DFT results

HfO2(-111) (monoclinic, hydroxylated, 2.3 terminal OH nm⁻² + 2.3 bridging OH nm⁻²), surface O atom (bonded to 3 Hf, and to Al of the adsorbate; 1.1 Å below the adsorbate-free surface's top heavy atom) beside intact adsorbed AlCl3, adsorption density 0.76 nm⁻²; r²SCAN+rVV10; minimum bond distance r_min(O–Hf): 2.23 Å; maximum bond distance r_max(O–Hf): 2.27 Å; surface–adsorbate O–Al bond length: 1.94 Å